We ran BEEF-vdW on a calcium hexafluorotitanate(001) slab (space group #225) (12.3 Å thick film) (remark: doubtful: it includes the strain energy of another functional's geometry) and found that its specific surface energy is 0.33 J/m2.
When an Ag1 Sc2 Zr2(110) slab (space group #139) (6.7 Å thick film) is calculated with HSE06 hybrid DFT (remark: doubtful: it includes the strain energy of another functional's geometry), the specific surface energy is 1.24 J/m2.
We ran r2SCAN meta-GGA on the (101) surface of Rb4SSe (space group P4/mmm) (18.0 Å film) and found that its specific surface energy is 0.17 J/m2.
When the (010) surface of Ag3SF2 (space group Immm) (7.3 Å film) is calculated with HSE06 hybrid DFT (remark: doubtful: it includes the strain energy of another functional's geometry), the specific surface energy is 0.22 J/m2.
We ran r2SCAN+D3(BJ) on a C1 Sc5(11-20) slab (space group #166) (4.9 Å thick film) (remark: doubtful: it includes the strain energy of another functional's geometry) and found that its specific surface energy is 1.73 J/m2.
When the (10-10) surface of Y2Zn6Ge3 (space group P-62m) (12.9 Å film) is calculated with PET-MAD-S 1.6 (machine-learned potential), the specific surface energy is 1.14 J/m2.
We ran DFT (PBEsol) on an As1 In5 P2 Sb2(100) slab (space group #44) (8.7 Å thick film) and found that its specific surface energy is 0.51 J/m2.
We ran MACE-MPA-0 (machine-learned potential) on an aluminum arsenate(100) slab (space group #65) (6.0 Å thick film) and found that its specific surface energy is 1.45 J/m2.